Simulation summary

4H-SiC [#186], tantalum-on-carbon substitution, 4H, C k site, +3 charge state, off-center Ta, resembling a vacancy–interstitial pair by r2SCAN + T-matrix (remark: not checked against measurements; the defect's scattering is probably a little low; a charged defect's resonance can depend on the cell's size) -> lowest resonant phonon-scattering frequency, sharp or broad, from the scattering phase shifts 3.4 THz